First-principles data

Formula  Space group  System  Functional  Remark  Result
cubic Laves phase ThOs2  -  neutral vacant Th site, 24 atoms per supercell  DFT (PBEsol)  -  density of states within about 0.4 eV of the Fermi energy 1.001 states/eV per atom
germanium disulfide (GeS2)  Pc  substitutional Br on the S site (site 7 of 12), 1-in-24 replacement  DFT (PBEsol)  doubtful  total magnetization of the cell 0.333 μ_B; largest single-site spin moment (m_max) 0.073 μ_B
AuSnBi2(100)  Pmmn  5.9 Å thick  r2SCAN+SOC  -  vacuum work function 4.2 eV
Nb8Pd  -  (001)-oriented slab, ≈14-Å-thick layer, film plane {110} in the underlying cubic frame  PBEsol+DMFT  -  highest long-lived on-site d-electron moment in the paramagnetic (PM) phase 0.169 μ_B; maximum instantaneous local moment of a d shell 1.779 μ_B; ratio of the quasiparticle effective mass to the band mass 1.123
Pd7SeTe8  P3m1  near pair  hybrid DFT (HSE06)  -  density of states within about 0.4 eV of the Fermi energy 0.459 states/eV per atom
CaPdAuGa2  P4/nmm  -  DFT (PBEsol)  -  ΔE_f -0.7 eV atom⁻¹
HfSnS2  R-3m  neutral vacant Sn site, 36 atoms per supercell  SG4  -  density of states within about 0.4 eV of the Fermi energy 0.404 states/eV per atom
Zn6S5Se(100)  C2  17.2 Å thick  Stillinger-Weber (force field)  -  specific surface energy 1.2 J m⁻²
Ag2TeS(100)  Cmc21  8.9 Å thick  DFT (r2SCAN)  -  mean nearest-neighbour (NN) spacing 2.489 Å; film thickness measured between the outermost atomic centers 7.551 Å; shortest interatomic distance d_min 2.404 Å
K2NiF4-type dicalcium silicate  -  substitutional Ir on the Ca site, 1-in-10 replacement  rMS-RPBEl  -  total magnetization of the cell 1 μ_B; largest single-site spin moment (m_max) 0.805 μ_B
MnRuNiGa  F-43m  -  MACE-MPA-0 (machine-learned potential)  -  polycrystalline longitudinal sound velocity 5.449 km/s; aggregate shear-wave velocity V_S 2.698 km/s; θ_D from elastic constants 381.5 K
Ti2Te3  C2/m  (100) surface, 12.0 Å film  DFT (PBEsol)  -  density of states within about 0.2 eV of the Fermi energy 0.853 states/eV per atom
CdSiSbAs  I212121  -  DFT (PBEsol)  -  polycrystalline shear modulus in the Voigt-Reuss-Hill approximation 26.62 GPa; polycrystalline Young's modulus (Hill) 69.22 GPa; maximum phonon frequency at Γ (simulation cell) 355.1 cm-1; Poisson's ratio (Voigt–Reuss–Hill average) 0.300; polycrystalline longitudinal sound velocity 4.218 km/s; aggregate shear-wave velocity V_S 2.254 km/s
In6AlSb7  I-4m2  substitutional Ge on the In site (site 1 of 3), 1-in-12 replacement  DFT (PBEsol)  doubtful: it relaxed to a cell whose proportions differ from the given one's by over 8%  substitution energy 0.9 eV
IrCo2Ni(11-20)  P-6m2  6.5 Å thick  r2SCAN+rVV10  doubtful: it includes the strain energy of another functional's geometry  specific surface energy 2.8 J m⁻²
Ni7Li4Cu  Pm  -  DFT (r2SCAN)  -  ρ 6.256 g/cm3; mean nearest-neighbour (NN) spacing 2.411 Å; lattice constant a 7.265 Å; cell length b 2.451 Å; unit-cell edge length c 7.486 Å; angle between the a and c axes of the conventional cell 90.92 degrees